Calculated properties

1. wurtzite BeO [P6_3mc]: r²SCAN+rVV10 magnetic moment 0.0 μB/atom
2. Li2Pb2S3 [R-3m], neutral S vacancy, S-rich: HSE06+D3 formation energy 2.5 eV